Formula  Symmetry  Method  Long-wavelength birefringence in the independent-particle approximation  Static refractive index in the independent-particle approximation  lab value
Hg₆(PF₆)Te₄F₃  #87  r2SCAN with independent particles and HSE06's gap, at long wavelengths  0.013  2.25  -
ScGaOBr₂  #63  r2SCAN+rVV10 with independent particles and HSE06's gap, at long wavelengths  0.038  2.18  -
Li₂CuTaS₄  #111  r2SCAN with independent particles and HSE06's gap, at long wavelengths  0.168  2.05  -
Na₄Sn₃F₁₀  #15  r2SCAN with independent particles and HSE06's gap, at long wavelengths  0.049  1.59  -
Mo₃Se₂S₄  #189  r2SCAN+rVV10 with independent particles and HSE06's gap, at long wavelengths  0.804  3.28  -
Sr3B2Se6  R-3c  r2SCAN+rVV10 with independent particles and HSE06's gap, at long wavelengths  0.362  2.25  -
SrCaTi₂O₆  #63  r2SCAN with independent particles and HSE06's gap, at long wavelengths  0.026  2.23  -
Ba3In2O6  I4/mmm  r2SCAN with independent particles and G0W0's gap, at long wavelengths  0.028  1.97  -
InGaO₃ II  -  r2SCAN+rVV10 with independent particles and HSE06's gap, at long wavelengths  0.024  1.94  -
RbCuSe  #194  r2SCAN+rVV10 with independent particles and HSE06's gap, at long wavelengths  0.508  2.40  -
YP₅  #11  r2SCAN with independent particles and G0W0's gap, at long wavelengths  0.153  3.28  -
Sr₂Sb₂O₂S₃  #15  r2SCAN+rVV10 with independent particles and HSE06's gap, at long wavelengths  0.760  2.67  -
Zn₄InGaO₇  #194  r2SCAN+rVV10 with independent particles and HSE06's gap, at long wavelengths  0.004  1.92  -
YOBr3  P21  r2SCAN+rVV10 with independent particles and HSE06's gap, at long wavelengths  0.683  2.17  -
GaAl₂AsS₃  #8  r2SCAN+rVV10 with independent particles and HSE06's gap, at long wavelengths  0.024  2.40  -
AgNbMoO6  Cm  r2SCAN with independent particles and HSE06's gap, at long wavelengths  0.308  2.31  -
HfGeTe₄  #31  r2SCAN+rVV10 with independent particles and r2SCAN+rVV10's gap, at long wavelengths  0.586  3.62  -
BaCaSi  #129  r2SCAN with independent particles and r2SCAN's gap, at long wavelengths  0.237  4.05  -
Rb₃TaSe₄  #62  r2SCAN+rVV10 with independent particles and HSE06's gap, at long wavelengths  0.021  2.10  -
CsNbS2  P63/mmc  r2SCAN+rVV10 with independent particles and HSE06's gap, at long wavelengths  0.819  3.37  -
Rb4Na2Zn2O5  C2/m  r2SCAN+rVV10 with independent particles and HSE06's gap, at long wavelengths  0.071  1.75  -
hexagonal BaTiO₃  #194  r2SCAN with independent particles and HSE06's gap, at long wavelengths  0.027  2.22  refractive index = 2.2 (hexagonal, mean index); BaTiO3 (phase not stated): size of the birefringence = 0.056 (single crystal, at 546 nm, flux-grown, ferroelectric phase)
Ca4Hg3Zn4F18  P-1  r2SCAN with independent particles and HSE06's gap, at long wavelengths  0.299  1.75  -
Cs₂SnO₂  #19  r2SCAN+rVV10 with independent particles and HSE06's gap, at long wavelengths  0.044  1.98  -
AcTeBr  #14  r2SCAN with independent particles and HSE06's gap, at long wavelengths  0.159  2.27  -
BaNb₆O₁₆  #38  r2SCAN with independent particles and HSE06's gap, at long wavelengths  0.288  2.30  -
orthorhombic GeS  Pnma  r2SCAN+rVV10 with independent particles and HSE06's gap, at long wavelengths  0.064  3.21  refractive index = 3.48 (at 589 nm)
Hf₂TaO₂N₃  #63  r2SCAN with independent particles and HSE06's gap, at long wavelengths  0.358  2.43  -
K₂PoI₆  #225  r2SCAN+rVV10 with independent particles and r2SCAN+rVV10's gap, at long wavelengths  0.000  2.48  -
Hg₃Ge₃Si₅O₁₇  #1  r2SCAN with independent particles and HSE06's gap, at long wavelengths  0.349  1.75  -
ilmenite-type CaPbO3  R-3  r2SCAN with independent particles and r2SCAN's gap, at long wavelengths  0.084  2.17  -
LaInO₂  #166  r2SCAN with independent particles and G0W0's gap, at long wavelengths  0.261  2.57  -